Calculated properties

rev-vdW-DF2//r2SCAN+rVV10 run on initially unpassivated TiN(100) with hydrogen adsorbed to an areal density of 2.8 atoms/nm², reaction H(g) → H(surface), 0.71 nm² surface cell (remark: not checked against measurements) finished: average reaction energy from zero to this coverage = -2.12 eV
RPBE//r2SCAN+rVV10 run on diamond (100) surface, initially bare with (2×1) symmetric dimers, with 4.0 × 10¹⁴ F atoms/cm² adsorbed, reaction F(g) → F(surface), 1.01 nm² surface cell (remark: r2SCAN+rVV10 missed its lab check on metals; r2SCAN+rVV10's magnetism here may be an artefact) finished: average reaction energy from zero to this coverage = -4.47 eV
rev-vdW-DF2//r2SCAN+rVV10 run on Cu(111) + 9.1 N/nm² (adsorbed on the bare surface), reaction 1/2 N2(g) → N(surface), 0.66 nm² surface cell (remark: r2SCAN+rVV10 missed its lab check; a rebuilt layer, which a real surface needn't reach) finished: average reaction energy from zero to this coverage = 0.94 eV, mean energy change of the reaction on going from 6.1 nm⁻² to this coverage = 0.42 eV
r2SCAN+rVV10 run on Ag(111) + 4.6 Cl/nm² (adsorbed on the bare surface), reaction HCl(g) → Cl(surface) + 1/2 H2(g), 0.86 nm² surface cell (remark: this method missed its lab check) finished: average reaction energy from zero to this coverage = -1.07 eV
rev-vdW-DF2//r2SCAN+rVV10 run on Ni(100) + 12.5 N/nm² (adsorbed on the bare surface), reaction NH3(g) → N(surface) + 3/2 H2(g), 0.96 nm² surface cell (remark: r2SCAN+rVV10 missed its lab check; a lower structure may exist; a rebuilt layer, which a real surface needn't reach; its electronic state is in doubt; the slab may be too thin) finished: average reaction energy from zero to this coverage = 0.32 eV
RPBE//r2SCAN+rVV10 run on Mo(100) + 7.6 Cl/nm² (adsorbed on the bare surface), reaction Cl(g) → Cl(surface), 0.79 nm² surface cell (remark: r2SCAN+rVV10 missed its lab check; r2SCAN+rVV10's magnetism here may be an artefact) finished: average reaction energy from zero to this coverage = -3.87 eV
r2SCAN+rVV10 run on Al(110) + 17.8 Cl/nm² (adsorbed on the bare surface), reaction Cl(g) → Cl(surface), 0.90 nm² surface cell (remark: this method missed its lab check; a rebuilt layer, which a real surface needn't reach) finished: average reaction energy from zero to this coverage = -3.67 eV
HSE06//r2SCAN+rVV10 run on monolayer MoS2, after adsorbing 0.7 O per nm², reaction 1/2 O2(g) → O(surface), 1.40 nm² cell (remark: not checked against measurements) finished: average reaction energy from zero to this coverage = -0.34 eV
RPBE//r2SCAN+rVV10 run on Si(111), with one H on each top Si atom, after replacing 2.6 H per nm² by F, reaction H(surface) + 1/2 F2(g) → F(surface) + 1/2 H2(g), 1.15 nm² cell (remark: r2SCAN+rVV10 missed its lab check on metals) finished: average reaction energy from zero to this coverage = -3.54 eV
rev-vdW-DF2//r2SCAN+rVV10 run on Ir(111) + 3.9 F/nm² (adsorbed on the bare surface), reaction HF(g) → F(surface) + 1/2 H2(g), 0.76 nm² surface cell (remark: r2SCAN+rVV10 missed its lab check) finished: average reaction energy from zero to this coverage = 0.27 eV
RPBE//r2SCAN+rVV10 run on initially unpassivated RuAl(110) with nitrogen adsorbed to an areal density of 8.0 atoms/nm², reaction 1/2 N2(g) → N(surface), 1.00 nm² surface cell (remark: r2SCAN+rVV10 missed its lab check; r2SCAN+rVV10's magnetism here may be an artefact; this coverage is unstable against its neighbours, or a lower structure was missed) finished: average reaction energy from zero to this coverage = 0.10 eV, mean energy change of the reaction on going from 4.0 nm⁻² to this coverage = 0.55 eV
RPBE//r2SCAN+rVV10 run on initially bare RuO2(110) with 0.9 O per nm² removed and 2 Cl put in place of each, reaction O(surface) + 2 HCl(g) → 2 Cl(surface) + H2O(g), 1.18 nm² surface cell (remark: not checked against measurements; its electronic state is in doubt) finished: average reaction energy from zero to this coverage = -1.63 eV